Q: What does r2SCAN with semicore states give for a Ga atom (bonded to 4 O at 1.82 to 1.88 Å) (the higher in coupling of 2 such) in amorphous Ga-Zn oxide (Ga:Zn = 5:1) (defect-free, quenched sample 1) (remark: such values missed their lab check; a learned potential made the glass)?
A: The NQCC C_Q for Ga-71 is 18.2 MHz.

Q: What does r2SCAN + dilute-defect thermodynamics give for a vacancy on the Al sublattice (VAl) in Pt₂Al₃ (space group No. 164) (1-fold Wyckoff position with site symmetry -3m.) (remark: this method missed its lab check on diffusion in compounds)?
A: The effective formation energy at 300 °C in the stoichiometric crystal is 1.72 eV, the apparent activation energy of defect formation at 300 °C for a 0.2 at.% Al excess is 2.46 eV and the apparent activation energy of defect formation at 300 °C for a 0.2 at.% Pt excess is 0.73 eV.

Q: What does HSE06 on r2SCAN geometries give for an O atom (bonded to 3 In and 1 Zn; 3.19 Å from the defect) at interstitial H (charge -1; as a hydroxyl; nearest metals Zn at 2.4 Å, In at 2.5 Å, In at 2.5 Å, In at 2.6 Å and Ga at 2.9 Å) in amorphous InGaZnO₄ with a low mass density of 5.53 g cm⁻³ (remark: such values missed their lab check; a learned potential made the glass; it may ionize in a larger cell; metals trap two of the electrons, and in HSE06 such forms are almost never as stable as charge +1)?
A: The ¹⁷O quadrupole coupling constant (C_Q) is -2.74 MHz.

Q: What does LDA on rescaled PBEsol geometries give for the (3 1̄ 1)-oriented surface of NiAl (space group No. 221) (unreconstructed, vicinal to Al-ended (100), second lowest-energy edge termination in PBEsol at midway chemical potentials, whose least coordinated atom is Al with 6 neighbours, stoichiometric) (remark: not checked against measurements)?
A: The E_vac − EF is 4.1 eV.

Q: What does optB88-vdW//rev-vdW-DF2 give for the reaction CH3C(O)NCH* + O* → CH3C(O)NC* + OH* on Ru(0001) (remark: the same calculation in rev-vdW-DF2 missed its lab check)?
A: The reaction barrier referenced to the separately adsorbed reactants is 1.81 eV.

Q: What does r2SCAN+rVV10 give for the ligand transfer O* + SO2Cl2 → O-SO2Cl* + Cl*, which hands Cl to a top Al atom (originally bonded to 3 O) on bare α-Al2O3(0001) (1.37 nm² cell)?
A: The ΔZPE_ads (before reaction) is 0.03 eV and the zero-point correction to ΔEr, infinitely separated reactants to product is 0.03 eV.

Q: What does rev-vdW-DF2//r2SCAN+rVV10 give for the reaction Hf(NMe2)4 → HfC8H24N4(H)* (in which the surface's O-H bond parts, with what it took from the surface in brackets; Hf(NMe2)4 = tetrakis(dimethylamido)hafnium) at a full inhibitor layer of butylamine (bound by BuNH2 + OH* → C4H10N* + H2O; 4.2 per nm²), less one molecule per cell, on amorphous HfO₂ with 6.7 OH/nm² (surface cell area 1.19 nm²) (remark: not checked against measurements; one patch of a glass that a learned potential made; the top may be a constrained point on the way into the layer)?
A: The transition-state energy relative to the separated reactants is 0.17 eV and the transition-state energy difference between the inhibited and uninhibited surfaces (inhibited − uninhibited, each at its best site) is 2.05 eV.

Task: estimate the optB88-vdW//rev-vdW-DF2 result for an adlayer of MeCp on Si-terminated ZrSi2(021) (axes c < a < b) (supercell area of 0.92 nm²) (remark: not checked against measurements).
Answer: average formation energy per adsorbate with respect to CH₄ and H₂ gases, 1.1 adsorbates/nm² 5.34 eV, average formation energy per adsorbate with respect to CH₄ and H₂ gases, 2.2 adsorbates/nm² 5.50 eV, average formation energy per adsorbate with respect to CH₄ and H₂ gases, 3.3 adsorbates/nm² 5.74 eV, average formation energy per adsorbate with respect to CH₄ and H₂ gases, 4.4 adsorbates/nm² 5.97 eV and average formation energy per adsorbate with respect to CH₄ and H₂ gases, 5.5 adsorbates/nm² 6.38 eV